Sc2Mn4SiGeC2 in Amm2, +6.75% shear strain between [100] and [001] by v2-sregTM -> average DOS within approximately ±0.2 eV of the Fermi level 0.498 states/eV per atom, spin polarisation near the Fermi level -0.52 %, highest spin magnetic moment among all atomic sites 1.727 Bohr magnetons
HfInS2 in R-3m by r2SCAN meta-GGA -> average DOS within approximately ±0.2 eV of the Fermi level 0.389 states/eV per atom, ⟨v_F⟩ 6.279 10⁵ m/s
NiGaSe2 in P-4m2, external pressure of 3 GPa by mBEEF -> average DOS within approximately ±0.2 eV of the Fermi level 0.629 states/eV per atom, ⟨v_F⟩ 3.031 10⁵ m/s
Zr4Ti2NbBi in Amm2 by r2SCAN meta-GGA -> average DOS within approximately ±0.2 eV of the Fermi level 1.046 states/eV per atom
Ta5W4 in P-3m1 by MS-PBEl -> average DOS within approximately ±0.2 eV of the Fermi level 0.780 states/eV per atom
Ti3AuIn2 in P4/mmm, (001) biaxial strain, ε_∥ = +3%, ε_⊥ = 0 by rMS-RPBEl -> average DOS within approximately ±0.2 eV of the Fermi level 0.931 states/eV per atom, E_strain 22.46 meV per atom, direction-averaged in-plane stress σ_ip (positive for tension) 6.597 GPa
Co2RhNi2Al5 in P4mm by WC (remark: doubtful) -> average DOS within approximately ±0.2 eV of the Fermi level 0.468 states/eV per atom, spin polarisation near the Fermi level 8.08 %, highest spin magnetic moment among all atomic sites 0.462 Bohr magnetons
Hf3Ga3Al2 in Pmmm by DFT (PBEsol) -> average DOS within approximately ±0.2 eV of the Fermi level 0.471 states/eV per atom, Voigt–Reuss–Hill shear modulus 69.96 GPa, aggregate Young's modulus Y (VRH) 174.1 GPa, isotropic Poisson ratio (VRH) 0.244, polycrystalline longitudinal elastic wave velocity v_l 4.651 km s⁻¹, shear sound speed (polycrystalline) 2.706 km s⁻¹
Y2CuZn4Ga3 in P-4m2 by PBEsol+SOC -> average DOS within approximately ±0.2 eV of the Fermi level 0.345 states/eV per atom
LaCoGe in P4/nmm, (001) biaxial strain, ε_∥ = -2.25%, ε_⊥ = 0 by r2SCAN meta-GGA (remark: doubtful: it relaxed to a cell whose proportions differ from the given one's by over 8%) -> average DOS within approximately ±0.2 eV of the Fermi level 0.780 states/eV per atom, spin polarisation near the Fermi level -21.70 %, highest spin magnetic moment among all atomic sites 1.155 Bohr magnetons, E_strain 9.400 meV per atom, direction-averaged in-plane stress σ_ip (positive for tension) -2.661 GPa
AuIn2SnBi in P3m1, +1.5% biaxial strain parallel to (0001) by DFT (PBEsol) -> average DOS within approximately ±0.2 eV of the Fermi level 0.460 states/eV per atom, E_strain 2.287 meV per atom, direction-averaged in-plane stress σ_ip (positive for tension) 0.881 GPa
Ta5W3 in R32, +2% uniaxial strain along [0001], other dimensions held by DFT (PBEsol) -> average DOS within approximately ±0.2 eV of the Fermi level 1.104 states/eV per atom, E_strain 6.204 meV per atom, uniaxial stress σ (positive in tension) 5.727 GPa
Zr3S2Se2Te2 in P3m1, fixed Mo3S2Se2Te2 cell by r2SCAN+rVV10 -> average DOS within approximately ±0.2 eV of the Fermi level 0.555 states/eV per atom
Nb2VNi in Ama2, +1.6% axial strain along [010] at fixed cross-section by DFT (PBEsol) -> average DOS within approximately ±0.2 eV of the Fermi level 1.366 states/eV per atom, E_strain 3.666 meV per atom, uniaxial stress σ (positive in tension) 4.789 GPa
Ga2B3NP4 in R3m by revTPSS -> average DOS within approximately ±0.2 eV of the Fermi level 0.074 states/eV per atom
Mn5CoZn4 in P4/mmm by PBEsol+SOC -> average DOS within approximately ±0.2 eV of the Fermi level 0.605 states/eV per atom, highest spin magnetic moment among all atomic sites 3.189 Bohr magnetons, largest single-atom μ_orb (magnitude) 0.062 Bohr magnetons
Hf4IrNi3 in R-3m by HSE06 hybrid DFT -> average DOS within approximately ±0.2 eV of the Fermi level 0.719 states/eV per atom
In5N3As2 in R3m by r2SCAN meta-GGA -> average DOS within approximately ±0.2 eV of the Fermi level 0.136 states/eV per atom
Ti8Cr in I4/mmm by r2SCAN meta-GGA -> average DOS within approximately ±0.2 eV of the Fermi level 1.749 states/eV per atom
MnB4 in Immm, +1% biaxial strain parallel to (001) by DFT (PBEsol) -> average DOS within approximately ±0.2 eV of the Fermi level 0.156 states/eV per atom, spin polarisation near the Fermi level -14.79 %, highest spin magnetic moment among all atomic sites 0.562 Bohr magnetons, E_strain 2.413 meV per atom, direction-averaged in-plane stress σ_ip (positive for tension) 6.479 GPa
TiMo in P4/nmm, fixed MoW cell by r2SCAN meta-GGA -> average DOS within approximately ±0.2 eV of the Fermi level 1.347 states/eV per atom, ⟨v_F⟩ 3.434 10⁵ m/s
Hf in Im-3m by rev-vdW-DF2 -> average DOS within approximately ±0.2 eV of the Fermi level 1.873 states/eV per atom, ⟨v_F⟩ 3.973 10⁵ m/s
Cu2CoSn in F-43m, fixed Au2CoSn cell by HSE06 hybrid DFT -> average DOS within approximately ±0.2 eV of the Fermi level 0.217 states/eV per atom, spin polarisation near the Fermi level -7.25 %, highest spin magnetic moment among all atomic sites 2.047 Bohr magnetons
Hf2CN in C2/m by LAK -> average DOS within approximately ±0.2 eV of the Fermi level 0.206 states/eV per atom